DFT results

Compound, Symmetry, Method, Result
ordered Sr1.5Ca0.5MnO4, P4mm, r2SCAN+U shifted to the HSE06 gap, refractive index n (λ → ∞) 2.21; high-frequency relative permittivity 4.89; refractive index at 589 nm 2.36; long-wavelength birefringence 0.008; birefringence Δn at 589 nm 0.047; threshold energy for direct absorption of 1 per micrometer 2.61 eV
K3LiPb3O8, R-3m, r2SCAN shifted to the HSE06 gap, refractive index n (λ → ∞) 1.98; high-frequency relative permittivity 3.93; refractive index at 589 nm 2.07; long-wavelength birefringence 0.129; birefringence Δn at 589 nm 0.151; threshold energy for direct absorption of 1 per micrometer 2.97 eV
Mn2NbV3O12, C2/m, r2SCAN+U shifted to the HSE06 gap, refractive index n (λ → ∞) 2.37; high-frequency relative permittivity 5.62; refractive index at 589 nm 2.56; long-wavelength birefringence 0.253; birefringence Δn at 589 nm 0.336; threshold energy for direct absorption of 1 per micrometer 2.38 eV
LiNbRuSn, F-43m, r2SCAN shifted to the HSE06 gap, refractive index n (λ → ∞) 4.64; high-frequency relative permittivity 21.5; refractive index at 589 nm 6.40; threshold energy for direct absorption of 1 per micrometer 1.74 eV; calculated absorption onset energy minus bandgap 0.74 eV; threshold energy for direct absorption of 10 per micrometer 1.80 eV
Ba2Y2Zn8O13, Cm, r2SCAN shifted to the HSE06 gap, refractive index n (λ → ∞) 1.90; high-frequency relative permittivity 3.62; refractive index at 589 nm 1.95; long-wavelength birefringence 0.018; birefringence Δn at 589 nm 0.023; Abbe coefficient 24
TlBeCrTe3, P21/m, r2SCAN+rVV10 shifted to the HSE06 gap, refractive index n (λ → ∞) 3.40; high-frequency relative permittivity 11.6; refractive index at 589 nm 3.62; long-wavelength birefringence 0.271; birefringence Δn at 589 nm 0.252; threshold energy for direct absorption of 1 per micrometer 1.21 eV
Gd5Mo2O12, P1, r2SCAN+U shifted to the HSE06 gap, refractive index n (λ → ∞) 2.24; high-frequency relative permittivity 5.02; refractive index at 589 nm 2.37; long-wavelength birefringence 0.172; birefringence Δn at 589 nm 0.316; threshold energy for direct absorption of 1 per micrometer 1.77 eV
MgNiCo5O12, P1, r2SCAN+U+rVV10 shifted to the HSE06 gap, refractive index n (λ → ∞) 2.68; high-frequency relative permittivity 7.20; refractive index at 589 nm 3.03; long-wavelength birefringence 0.552; birefringence Δn at 589 nm 0.739; threshold energy for direct absorption of 1 per micrometer 2.49 eV